Simulation summary

We ran DFT-r2SCAN on a neutral silicon-on-titanium antisite (Si(Ti)) in Ti2CoNiSi8 [Cmmm] (calculated in a cell of 24 atoms) and found that its density of states within about 0.4 eV of the Fermi level is 0.370 states/eV per atom.
When a gallium dopant on a germanium site (Ga(Ge)) (next to 1 Ge and 3 Si) in ordered Sn0.125Ge0.25Si0.625 [P3m1] (1 in every 8 substituted) is calculated with DFT-r2SCAN, the density of states within about 0.4 eV of the Fermi level is 0.077 states/eV per atom.
We ran DFT-r2SCAN on Zr3C2N [P-31m] and found that its density of states within about 0.4 eV of the Fermi level is 0.291 states/eV per atom.
We ran DFT-PBE on a substitutional silver atom (Ag(Sc)) in face-centered cubic scandium (1 in every 27 substituted) (remark: doubtful: the k-mesh, or the interpolation on it, may be too coarse) and found that its density of states within about 0.4 eV of the Fermi level is 1.767 states/eV per atom.